First-principles data

tetragonal MoTa8 in I4/mmm
functional: r2SCAN
density ρ: 16.06 g/cm^3
decomposition energy (negative if stable): 17 meV/atom
cohesive energy per atom: 7.74 eV atom⁻¹
DOS at the Fermi level: 1.11 per eV per atom

LaFeSi in P4/nmm
functional: revTPSS
density ρ: 6.36 g/cm^3
DOS at the Fermi level: 0.97 per eV per atom

Mg2Ga5 in I4/mmm
functional: r2SCAN
density ρ: 5.09 g/cm^3
decomposition energy (negative if stable): -10 meV/atom
cohesive energy per atom: 2.65 eV atom⁻¹
DOS at the Fermi level: 0.23 per eV per atom

cubic CrMo3 in Fm-3m
functional: r2SCAN
density ρ: 9.56 g/cm^3
decomposition energy (negative if stable): 116 meV/atom
cohesive energy per atom: 4.98 eV atom⁻¹
DOS at the Fermi level: 0.48 per eV per atom

orthorhombic HfSc2Se4 in Cmmm
functional: r2SCAN
density ρ: 6.16 g/cm^3
decomposition energy (negative if stable): 20 meV/atom
cohesive energy per atom: 5.27 eV atom⁻¹
DOS at the Fermi level: 0.47 per eV per atom

rhombohedral Ca4TeS3 in R3m
functional: r2SCAN+rVV10
density ρ: 2.38 g/cm^3
decomposition energy (negative if stable): 377 meV/atom
cohesive energy per atom: 4.54 eV atom⁻¹

C40 NbSi2 in P6222
functional: r2SCAN
density ρ: 5.67 g/cm^3
cohesive energy per atom: 5.79 eV atom⁻¹
DOS at the Fermi level: 0.34 per eV per atom
lab value: density 5.72 g/cm³

rhombohedral Mo3Al2O12 in R-3c
functional: r2SCAN
density ρ: 3.25 g/cm^3
decomposition energy (negative if stable): -26 meV/atom
cohesive energy per atom: 5.88 eV atom⁻¹

tetragonal SnMg2SiAs4 in I-4
functional: r2SCAN
density ρ: 4.03 g/cm^3
decomposition energy (negative if stable): 3 meV/atom
cohesive energy per atom: 3.27 eV atom⁻¹

cubic InIrY4 in F-43m
functional: r2SCAN
density ρ: 6.87 g/cm^3
cohesive energy per atom: 4.99 eV atom⁻¹

tetragonal Al2Cu3Pd4 in I4/mmm
functional: r2SCAN
density ρ: 9.26 g/cm^3
decomposition energy (negative if stable): 29 meV/atom
cohesive energy per atom: 4.46 eV atom⁻¹
DOS at the Fermi level: 0.28 per eV per atom

cubic Sc2CdO4 in Fd-3m
functional: r2SCAN+rVV10
density ρ: 4.90 g/cm^3
decomposition energy (negative if stable): 11 meV/atom
cohesive energy per atom: 6.18 eV atom⁻¹